Calculated properties

compound & symmetry & system & theory & remark & result \\
\hline
BaAu2O4 & I41/a, tetragonal & - & r2SCAN & - & lowest zone-centre optic mode frequency (negative when imaginary) 87.76 cm-1; one-third of the trace of the high-frequency dielectric tensor 5.837; zero-frequency electronic refractive index (directional average) 2.416 \\
MgB2SeS3 & Cm & +2.25% biaxial strain in the (100) plane, other dimensions held & PET-OMat-S+D3(BJ) (machine-learned potential) & - & strain energy 6.648 meV per atom; half-trace of the in-plane stress tensor (compression negative) 2.593 GPa \\
Sr2Ca4Te5Se & C2/m, monoclinic & - & AM05 & - & calculated E_gap 1.56 eV \\
CdHg2ZnS4 & Cm, monoclinic & - & Stillinger-Weber (force field) & - & bulk modulus K 67 GPa \\
PbZn3Te4 & R3m, rhombohedral & on the lattice of HgZn3Te4 & PBEsol & without LO-TO splitting & highest optical phonon frequency at Γ 203 cm-1 \\
BaW2S6 & C2/m, monoclinic & - & HSE06 & - & atomic volume 25.1 Å3/atom \\
V4W & R-3m, rhombohedral & - & HSE06 & - & atomic volume 13.6 Å3/atom \\
RbCuSe & P63/mmc, hexagonal & - & PET-OMat-S (machine-learned potential) & - & C44 13.38 GPa; Poisson's ratio from the Hill-averaged bulk and shear moduli 0.256; longitudinal sound velocity vl (polycrystalline) 3.547 km/s; vt (polycrystal) 2.032 km/s; Debye temperature from elastic constants 225.0 K \\